Simulation summary

Task: estimate the r²SCAN with semicore states result for an O atom (bonded to 1 In and 2 Ga at 1.82 to 2.21 Å) in amorphous In-Ga oxide (In:Ga = 1:1) (defect-free, quenched sample 2) (remark: such values missed their lab check; a learned potential made the glass).
Answer: ¹⁷O quadrupole coupling constant (C_Q) 4.45 MHz

Q: What does transition-state theory on r²SCAN+rVV10 give for the reaction HfCl4 → HfCl3* + Cl* on amorphous RuO₂ film on Ru(0001) bearing 3.8 OH/nm² (model of the native oxide on Ru) (lateral cell area 1.57 nm², under 10 Pa of gas) (remark: this method missed its lab check on sticking probabilities; a structure isn't fully relaxed; from a constrained structure, not a true saddle; includes a change of the surface's moments; one patch of a glass that a learned potential made; the product can fall back, so it assumes a further step that takes 1 s; with estimated vibrations)?
A: The log10 of the site-normalized net reaction rate in s⁻¹ at 150 °C, with competing channels neglected is 2.5, the log10 of the site-normalized net reaction rate in s⁻¹ at 250 °C, with competing channels neglected is 1.8, the log10 of the site-normalized net reaction rate in s⁻¹ at 350 °C, with competing channels neglected is 1.3 and the log10 of the site-normalized net reaction rate in s⁻¹ at 450 °C, with competing channels neglected is 0.9.